Computed values

Cr23C6-type Al$_3$Co$_{20}$B$_6$(110) (top layer Co$_6$Al$_3$B$_2$, then Co) was studied in r2SCAN, where its work function equals 4.61 eV.
Within r2SCAN, the (410) surface of AlVMoO7 (Pnma) (ending in O over O and 2 O, from the bulk band edges) is found to have an electron affinity of 5.63 eV.
Within r2SCAN, a self-trapped electron in InSiP3 (Pnma) (remark: no self-trapped carrier was found) is found to have a trapping energy of 0.00 eV.
the titanium zinc carbide Ti$_2$ZnC (#194) was studied in r2SCAN, where its volume equals 13.7 Å³ per atom.
Within r2SCAN with HSE06 band edges, nitrogen on the bismuth site in Ti2Ni2AlBi (I-42d) is found to have a transition level above valence band (0/-1) of 0.41 eV and a transition level below conduction band (0/-1) of 0.25 eV.
Within r2SCAN with HSE06 band edges, interstitial O in CsNO2 (P3121) (in equilibrium with the phases into which the crystal would decompose) is found to have a formation energy with Fermi level in mid gap of 2.40 eV.
The (001) surface of SrIrGa (P4/nmm) (ending in Sr over Ga) was studied in r2SCAN, where its work function equals 2.28 eV.
Within r2SCAN+rVV10 with HSE06 band edges, Ge vacancy in GeSiS3 (P21/c) (remark: further charges may be stable) is found to have a transition level above valence band (-1/-2) of 1.37 eV and a transition level below conduction band (-1/-2) of 1.53 eV.